Calculations on SnIrPa in F$\bar{4}$3m with r²SCAN yield a total magnetic moment per atom of 0.00 μB/atom.

Calculations on CsK4Ba in P-3m1 with revTPSS yield a total magnetic moment per atom of 0.00 μB/atom.

With r2SCAN+rVV10, we obtain for Hg4Ga2Te6IBr in Cm a total magnetic moment per atom of 0.00 μB/atom.

With r²SCAN, we obtain for SrC$_{6}$Br in P$\bar{6}$m2 a total magnetic moment per atom of 0.00 μB/atom.

With r²SCAN, we obtain for Nb$_{2}$Ti$_{3}$C$_{3}$N$_{2}$ in P$\bar{3}$m1 a total magnetic moment per atom of 0.00 μB/atom.

Calculations on Nb$_{2}$TiSrBa$_{4}$O$_{12}$ in R$\bar{3}$m with r²SCAN yield a total magnetic moment per atom of 0.00 μB/atom.

With r²SCAN, we obtain for Sc$_{5}$Si$_{3}$N in P6$_{3}$/mcm a total magnetic moment per atom of 0.00 μB/atom.

With r2SCAN+U, we obtain for cobalt oxide hydroxide (CoO(OH)) in Pnma a total magnetic moment per atom of 0.00 μB/atom.

Calculations on La2Mo3O12 in C2/c with HSE06 yield a total magnetic moment per atom of 0.00 μB/atom.

With r²SCAN, we obtain for LaCdPO in P4/nmm a total magnetic moment per atom of 0.00 μB/atom.

Calculations on Be$_{5}$Cu$_{5}$Pd$_{2}$ in P4/nmm with r²SCAN yield a total magnetic moment per atom of 0.00 μB/atom.

Calculations on SnLu$_{2}$C in R$\bar{3}$m with PBEsol yield a total magnetic moment per atom of 0.00 μB/atom.

Calculations on ZrGeSb in P4/nmm with vdW-DF-cx yield a total magnetic moment per atom of 0.00 μB/atom.

With PBEsol, we obtain for AlSr$_{2}$GeO$_{6}$ in Fm$\bar{3}$m a total magnetic moment per atom of 0.00 μB/atom.

With HSE06, we obtain for GaLi$_{2}$GeO$_{3}$N in Ama2 a total magnetic moment per atom of 0.00 μB/atom.

Calculations on VHfBiO$_{6}$ in P2$_{1}$2$_{1}$2 with r²SCAN yield a total magnetic moment per atom of 0.00 μB/atom.